Simulation summary

crystal; system; functional; remark; number of contacts per unit area between film Ti and electrode Sr atoms [per nm²]; min. contact length (film Ti to electrode Sr) [Å]; avg. contact length, film Ti to electrode Sr [Å]; number of contacts per unit area between film Ba and electrode Sr atoms [per nm²]; min. contact length (film Ba to electrode Sr) [Å]; avg. contact length, film Ba to electrode Sr [Å]
short-circuited metal-ferroelectric-metal capacitor of P4mm BaTiO3(001) with SrO-terminated SrRuO3(001) as the metal; 9 cation planes thick, ending in TiO2, cubic perovskite SrRuO3 strained to fit the film, abrupt single-domain model, polarity named as it started, at the interface that the polarization points toward; r2SCAN+rVV10; "not checked against measurements; the film lost most of its polarization as it relaxed"; 25.4; 3.39; 3.39; 6.4; 3.91; 3.91